Computed values

compound & symmetry & method & remark & mixing energy relative to AgCdCl3 and AgCdI3 in the C2/m structure [meV atom⁻¹] \\
\hline
CdAgICl2 & Cm & r2SCAN & doubtful: the cell and its end members may not have kept one structure & 8.116 \\